At the PBEsol on r²SCAN+rVV10 geometries level, a freestanding (100)-oriented film of rocksalt MgO (Fm-3m, 8 cation layers thick) (2×2 cell, with 1 × (O added as a peroxide) on each face per 35 Å² cell) (remark: not checked against measurements) shows a surface energy (mean of both faces, relative to the crystal and free O2 at 0 K) of 1.34 J m-2, an energy relative to the bulk rock salt (Fm-3m) phase and free O2 at 0 K of 182.8 meV per cation, an oxygen adsorption energy E_ads per adatom in the peroxo configuration, with respect to the clean film and O₂ (exothermic if negative) of 0.735 eV and a vacuum-level difference ΔE_vac between the two sides (absolute value) of 0.00 eV.

According to r²SCAN+rVV10, the reaction [C2H5S]* + Ru(EtCp)2 → EtCp* + [C2H5S]Ru(EtCp) (Ru(EtCp)2 = bis(ethylcyclopentadienyl)ruthenium) at a full inhibitor layer of ethanethiol (bound by EtSH → C2H5S* + ½ H2; 6.3 per nm²), less one molecule per cell, on clean (0001) facet of Ru (1.57 nm² cell) (remark: not checked against measurements; from a constrained structure, not a true saddle) has an apparent barrier (transition state vs. separated reactants) of 4.68 eV and a barrier height measured from the adsorbed state of 5.34 eV.

According to r²SCAN+rVV10, BF3 adsorbed on Si0.5Ge0.5(100)-(2×1), with one H on each dimer atom (coverage 0.82 per nm², intact) (remark: one random arrangement of the alloy) has a d_min(B_ads···H_surf), nonbonded of 2.45 Å and a largest change in B-F bond length on adsorption of 0.006 Å.

At the PBEsol on HSE06 geometries level, Cu incorporated on the Si sublattice (Cu_{Si}) in α-quartz silica [P3₂21, No. 154] (charge 0, spin 3/2, about C2 symmetry, nucleus: Si with 4 O at 1.61 Å, 5.84 Å from the atom with the most spin, mean of 2 alike) (remark: the isotropic part lacks core polarization) shows an isotropic hyperfine interaction with the ²⁹Si nucleus of -0.72 MHz and a b(²⁹Si) (A∥ = a + 2b) of -0.17 MHz.

At the ωB97M-V/C-PCM//B3LYP-D4 level, the aqueous cleavage of the Ge-H bond of GeH(GeH3)2-H (a cluster model of germanium) by F⁻ with NH4⁺ (3 further explicit waters, etchant at 1 mol/L, its parts already together, direct path with no adduct) (remark: this method missed its lab check; the change with temperature is unreliable; ωB97M-V's barriers for Ge and SiGe are far above those from measured etch rates) shows a common logarithm of the transition-state theory (TST) rate per bond per second with 1 molar pre-associated etchant at 80 °C of -12.6.

At the PBEsol ΔSCF on r²SCAN+rVV10 geometries level, a C atom (in C2H4O; bonded to H, O and C, and to Si of the surface) of reacted MeCHO (inserted into a surface Si-Si bond) on dimerized Si(100) (2×1) fully covered by OH/H pairs, one per dimer, with the OH groups in line along one side of the row (coverage 0.85 per nm²) (remark: not checked against measurements; other products may be lower) shows a core-level C 1s binding-energy shift (relative to C bonded to H, O and C in gaseous MeCHO) of -3.79 eV.

According to r²SCAN+rVV10, Te on S's site in free-standing monolayer GaS (remark: a lower bound, as the guest's own compounds aren't counted; not checked against measurements) has a zero-charge defect formation energy, gallium-rich growth conditions, solid Te as reference phase of -0.49 eV and a zero-charge defect formation energy, sulfur-rich growth conditions, solid Te as reference phase of 0.97 eV.

According to r²SCAN+rVV10 on rescaled rev-vdW-DF2 geometries, one F atom filling a single Zr vacancy 4.3 Å beneath the Si-terminated (021) facet of ZrSi₂ (axes c < a < b, F relaxes off the site) (remark: the same calculation in rev-vdW-DF2 missed its lab check on pure metals) has an incorporation energy of F in place of Zr (F supplied by gaseous HF minus ½ H₂, displaced atom going to crystalline Zr) of 4.92 eV and a segregation energy ΔE_seg referenced to a like site 4.6 Å beneath the surface (negative values favour this site) of 0.11 eV.

At the hybrid DFT (HSE06) level, Se incorporated on the O sublattice (Se_{O}) in zinc oxide (ZnO) (with the pure elements as reservoirs) (remark: not checked against measurements) shows a defect formation energy at mid-gap of 2.89 eV, a most stable charge state with the Fermi level at midgap of 0.00 e, an E_f(q = +2, EF = E_VBM) of 2.25 eV and an E_f(q = 0, EF = E_VBM) of 2.89 eV.

At the DFT (r2SCAN) level, an atom of aluminum replacing scandium at the coincidence interface joining the (111) face of Al₃Sc to the (0001) face of ruthenium (most stable site, one antisite atom per 0.87 nm², matched at 3:13 surface cells, rotated by 16.1°, Ru strained by 2.7% and 2.7%) (remark: an idealized interface, with no sites tried inside the Ru) shows a smallest Al-Ru interatomic spacing involving the antisite atom of 2.58 Å, a shortest Al-Al bond length at the antisite atom of 2.83 Å, a q_Bader(Al antisite) of 1.29 e and a volume of the Voronoi cell centered on the antisite Al atom of 15.6 Å^3.

At the HSE06 on r²SCAN geometries level, an O atom (bonded to 2 Ga; 3.40 Å from the defect) at an O vacancy (charge +2; the missing O was bonded to 1 In and 2 Ga; nearest metals Ga at 1.6 Å, Ga at 2.1 Å, In at 2.3 Å, In at 3.3 Å and Zn at 3.6 Å) in InGaZnO₄ (amorphous, quench rate = 270 K/ps) (remark: such values missed their lab check; a learned potential made the glass; includes a lasting rearrangement of the glass) shows a ¹⁷O quadrupolar coupling constant C_Q of -5.04 MHz.

According to rev-vdW-DF2, the reaction AlH2(dmap)* → AlH(dmap)* + H* on Cu(111) (dmap: 1-dimethylamino-2-propoxide) (remark: this method puts whole depositions too far uphill) has a ΔrE for separately adsorbed species of -0.23 eV.